Calculated properties

MnPo (P6$_3$/mmc) / DFT (r2SCAN) / enthalpy of formation: -0.29 eV/atom
Cu$_2$NiTiO$_4$ (C2/m) / r2SCAN+U / mean atomic volume: 11.3 Å3/atom
gamma′-V$_2$O$_5$, temperature: 300 / Boltzmann equation in r2SCAN+U / orientation-averaged phonon thermal conductivity at T = 300 K from r²SCAN+U Boltzmann transport calculations: 2.12 W/m·K / lattice thermal conductivity along the least conductive direction at 300 K (BTE, r2SCAN+U): 1.26 W/m·K / lattice thermal conductivity anisotropy κ$_{max}$/κ$_{min}$ at 300 K (r2SCAN+U, BTE): 2.74 / r2SCAN+U average phonon linewidth-to-frequency ratio at 300 K: 4.2 % / proportion of κ$_{lat}$ carried by intermode tunnelling at 300 K calculated with r2SCAN+U: 29 % [experimental value: V2O5 (Pmmn): thermal conductivity 4.4 W/(m K) (298 K)]
La$_7$Bi$_4$I$_4$ (I4/mmm) / a learned potential, on a structure that the potential relaxed and DFT didn't / volume after relaxation with a machine-learning interatomic potential instead of DFT: 35.75 Å3/atom / MLFF formation energy E$_{form}$ of the MLFF-optimised structure without DFT re-optimisation: -1.222 eV/atom / ML-potential decomposition energy (negative if stable, structure relaxed by the potential and not by DFT): 114 meV atom⁻¹
SrV$_{10}$O$_{15}$ (Cmce) / r2SCAN+U / G: 85 GPa / Young's modulus of elasticity: 219 GPa
ZrN (P6$_3$/mmc) / r2SCAN+rVV10 / enthalpy of formation: -2.04 eV/atom [experimental value: ZrN (B1, Fm-3m): formation enthalpy -368.4 kJ/mol, or -1.909 eV/atom]
orthorhombic ZnSnN$_2$ (Pna2$_1$), temperature: 300 / Boltzmann equation in PET-MAD, on a structure that the potential relaxed and DFT didn't / wave-like tunneling fraction of κ$_L$ at 300 K from the Boltzmann transport equation with a machine learning potential: 0.56 % / MLIP-BTE ratio of four-phonon to total scattering for heat-conducting modes at T = 300 K: 4.8 % / phonon MFP at 50% of cumulative κ$_L$ at 300 K from the Boltzmann transport equation with an MLIP: 240.8 nm / BTE-calculated a-axis lattice thermal conductivity κ$_L$ at T = 300 K using a machine learning potential (MLP): 46.97 W/m·K / lattice thermal conductivity along the b axis at 300 K from the Boltzmann transport equation with a machine-learning potential: 43.38 W/m·K / phonon thermal conductivity along the c axis at 300 K from the BTE with an ML potential: 48.36 W/m·K
312 MAX phase Ti$_3$GeC$_2$ / DFT (r2SCAN) / magnetic moment: 0.00 μ_B/atom